{"formula": "Rb₂TcBr₄Cl₂", "sg": "I4/mmm, no. 139", "xc": "r²SCAN+rVV10", "number of 3p electrons per chlorine atom in filled states": 5.5, "occupied Cl 3p band centre relative to the VBM [eV]": -2.17}
{"formula": "Ni10SnP3", "sg": "P-3m1", "xc": "r²SCAN", "number of 3p electrons per phosphorus atom in filled states": 3.8, "centre of gravity of the occupied P 3p states with respect to the Fermi energy [eV]": -6.10}
{"formula": "BaNi₂(PO₄)₂", "sg": "R3̄, no. 148", "xc": "r²SCAN+U", "number of 5p electrons per barium atom in filled states": 6.0, "occupied Ba 5p band centre relative to the VBM [eV]": -10.31, "number of 3d electrons per nickel atom in filled states": 8.2, "occupied Ni 3d band centre relative to the VBM [eV]": -2.42, "number of 3p electrons per phosphorus atom in filled states": 1.1, "occupied P 3p band centre relative to the VBM [eV]": -5.17}
{"formula": "Mg(AsF6)2", "sg": "P-1", "xc": "r²SCAN+rVV10", "number of 4s electrons per arsenic atom in filled states": 0.6, "occupied As 4s band centre relative to the VBM [eV]": -8.54, "number of 4p electrons per arsenic atom in filled states": 0.9, "occupied As 4p band centre relative to the VBM [eV]": -4.71, "number of 2p electrons per fluorine atom in filled states": 5.6, "occupied F 2p band centre relative to the VBM [eV]": -1.87}
{"formula": "Bi₄V₂O₁₁", "sg": "P1, no. 1", "xc": "r²SCAN", "number of 2p electrons per oxygen atom in filled states": 4.9, "occupied O 2p band centre relative to the VBM [eV]": -2.63}
{"formula": "Au₄SnBi₂Sb", "sg": "I4/mmm, no. 139", "xc": "r²SCAN+rVV10", "number of 6s electrons per bismuth atom in filled states": 1.9, "centre of gravity of the occupied Bi 6s states with respect to the Fermi energy [eV]": -11.07, "number of 6p electrons per bismuth atom in filled states": 3.2, "centre of gravity of the occupied Bi 6p states with respect to the Fermi energy [eV]": -3.43, "number of 5s electrons per antimony atom in filled states": 1.9, "centre of gravity of the occupied Sb 5s states with respect to the Fermi energy [eV]": -9.26}
{"formula": "RbFe(SO₄)₂", "sg": "P3̄, no. 147", "xc": "r²SCAN+U", "number of 4p electrons per rubidium atom in filled states": 6.0, "occupied Rb 4p band centre relative to the VBM [eV]": -7.87, "number of 3d electrons per iron atom in filled states": 5.6, "occupied Fe 3d band centre relative to the VBM [eV]": -5.83, "number of 3p electrons per sulfur atom in filled states": 1.2, "occupied S 3p band centre relative to the VBM [eV]": -6.03}
{"formula": "Cu2Au4ZnIn", "sg": "R-3m", "xc": "r²SCAN", "number of 3d electrons per copper atom in filled states": 9.8, "centre of gravity of the occupied Cu 3d states with respect to the Fermi energy [eV]": -2.61, "number of 5d electrons per gold atom in filled states": 9.7, "centre of gravity of the occupied Au 5d states with respect to the Fermi energy [eV]": -5.02, "number of 3d electrons per zinc atom in filled states": 10, "centre of gravity of the occupied Zn 3d states with respect to the Fermi energy [eV]": -7.82}
{"formula": "C₁₀H₈Cl₄O₆Pb", "sg": "C2/c, no. 15", "xc": "r²SCAN+rVV10", "number of 6s electrons per lead atom in filled states": 1.9, "occupied Pb 6s band centre relative to the VBM [eV]": -4.96, "number of 6p electrons per lead atom in filled states": 0.9, "occupied Pb 6p band centre relative to the VBM [eV]": -3.46, "number of 1s electrons per hydrogen atom in filled states": 0.7, "occupied H 1s band centre relative to the VBM [eV]": -5.89}
{"formula": "LaZn₃As₃", "sg": "Pnma, no. 62", "xc": "r²SCAN", "number of 5d electrons per lanthanum atom in filled states": 1.9, "number of 4f electrons per lanthanum atom in filled states": 0.2, "occupied La 4f band centre relative to the VBM [eV]": -1.69, "number of 3d electrons per zinc atom in filled states": 10, "occupied Zn 3d band centre relative to the VBM [eV]": -7.44, "number of 4s electrons per arsenic atom in filled states": 1.7}
{"formula": "RuRh3", "sg": "Pm-3m", "xc": "r²SCAN", "number of 4d electrons per ruthenium atom in filled states": 7.1, "centre of gravity of the occupied Ru 4d states with respect to the Fermi energy [eV]": -2.93, "number of 4d electrons per rhodium atom in filled states": 8.1, "centre of gravity of the occupied Rh 4d states with respect to the Fermi energy [eV]": -3.30}
{"formula": "Ac2NiSnO6", "sg": "P21/c", "xc": "r²SCAN+U", "number of 5s electrons per tin atom in filled states": 0.6, "occupied Sn 5s band centre relative to the VBM [eV]": -6.74, "number of 5p electrons per tin atom in filled states": 0.8, "occupied Sn 5p band centre relative to the VBM [eV]": -4.12, "number of 2p electrons per oxygen atom in filled states": 4.9, "occupied O 2p band centre relative to the VBM [eV]": -2.32}